Simulation summary

* a-SiO2, surface OH number density = 4.1 per nm², etch step (*O)2Si(OH)2 + HF(g) + HF(g) → (*O)SiF(OH)2 + *OH + HF(g) (HF breaking the Si-O back bond, with a second HF as the proton's relay), at a site where one Si atom starts bonded to O at 1.60, O at 1.63, O at 1.64, O at 1.64 Å, 1.45 nm² cell: r2SCAN+rVV10 (remark: this method missed its lab check on barriers; a higher saddle may lie on the way; one patch of a glass that a learned potential made; one site of one small amorphous model; the surface is metastable, as it has a lower form) activation barrier relative to the adsorbed state 1.37 eV, transition state energy with respect to the separated reactants -0.10 eV, reverse barrier height referenced to the adsorbed products 0.68 eV